Ir(111) with one fcc-bound O atom per four top-layer Ir atoms (2×2 periodicity), Cl atom (bonded to 2 Ir of the surface) of reacted SiCl4 (split into Cl3Si (on Ir and O) and Cl (on Ir)), coverage = 0.98/nm2; RPBE ΔSCF on r2SCAN+rVV10 geometries (remark: not checked against measurements; other products may be lower); ΔBE(Cl 2p3/2) vs. Cl bonded to Si in SiCl4(g) (adsorbate-free surface work function Φ added): -2.95 eV
perovskite SrTiO3 with 4 Sr replaced by Ca in a supercell of 8 formula units, one quasi-random cell, (110) film at 0% biaxial strain, space group Pm; LDA (remark: not checked against measurements; the perovskite cell's tilts and polarity may come from its cation order; for one orientation of the dopants); energy of the strained cell relative to the stress-free cell: 1.2 meV per formula unit